First-principles data

Cd3ZnHgSe4Te (space group Cm) by vdW-DF3-opt1 (remark: doubtful: it includes the strain energy of another functional's geometry) -> ΔE_mix vs. Cm Cd₃Hg₂Se₄Te and Cm Cd₃Zn₂Se₄Te 4.322 meV/atom